* hydroxylated (0001) surface of α-Al2O3 with a bridging OH density of 15.3 nm⁻², C atom (bonded to H and 2 C; one of 3 alike) of intact adsorbed In(acac)3, coverage 0.73 per nm²: PBEsol ΔSCF on r²SCAN+rVV10 geometries (remark: not checked against measurements) core-level C 1s binding-energy shift (relative to C bonded to H and 2 C in gaseous In(acac)3) -0.79 eV
* p(2×1)-O/Mo(110) (0.5 ML, threefold hollow), C atom (in C8H21N2Si; bonded to 3 H and C; one of 4 alike) of reacted SiH2(NEt2)2 (split into C8H21N2Si (on O) and H (on Mo)), coverage 0.55 per nm²: RPBE ΔSCF on r²SCAN+rVV10 geometries (remark: not checked against measurements; other products may be lower; the hole is probably overscreened in this small cell) core-level C 1s binding-energy shift (relative to C bonded to 3 H and C in gaseous SiH2(NEt2)2, after adding the adsorbate-free surface's work function) -0.07 eV
* bare Co(0001) slab, C atom (bonded to H and 2 C, and to Co of the surface; C-C 1.42 to 1.44 Å, C-surface Co 2.04 Å; one of 3 alike) of intact adsorbed aniline, coverage 1.19 per nm²: RPBE ΔSCF on r²SCAN+rVV10 geometries (remark: not checked against measurements) core-level C 1s binding-energy shift (relative to C bonded to H and 2 C in gaseous aniline, a mean over 3 such atoms, after adding the adsorbate-free surface's work function) -0.44 eV
* bare Al(111) slab, C atom (bonded to 3 H and C; one of 2 alike) of intact adsorbed AlMe2(OiPr), coverage 0.91 per nm²: PBEsol ΔSCF on r²SCAN+rVV10 geometries (remark: not checked against measurements; the hole is probably overscreened in this small cell) core-level C 1s binding-energy shift (relative to C bonded to 3 H and C in gaseous AlMe2(OiPr), after adding the adsorbate-free surface's work function) -0.93 eV